Computed values

Calculations on YSnON in R3m with r²SCAN+rVV10 yield a bulk modulus of 49 GPa.
Calculations on TiTaO3 in P21 with r²SCAN+U yield a net moment of 0.02 μB per atom.
With DFT (r2SCAN), we obtain for orthorhombic ordered Ga₀.₅Al₀.₅N (010) in Pmc2₁ an ionization potential of 5.99 eV.
Calculations on triclinic MgSb₂SiTe₆ in P1̄ with r²SCAN+rVV10 yield a volume of 31.5 Å³ per atom.
Calculations on delafossite YCuO2 in R-3m with DFT (r2SCAN) yield a shear modulus of 37 GPa and a Young's modulus of 101 GPa.
With r²SCAN+D4, we obtain for Bi2PoTe2 in R-3m a volume of 36.2 Å³ per atom.
With DFT (r2SCAN), we obtain for orthorhombic ZrTiVO₆ in Pca2₁ (remark: the magnetic order is undecided) a largest atomic moment of 0.80 μB, a magnetisation of 0.13 T and a lead of parallel spins over the best other order of 0.0 meV per magnetic atom.
With DFT (r2SCAN), we obtain for trigonal Ba₂SrSn₆ in P3̄1m a bulk modulus of 37 GPa.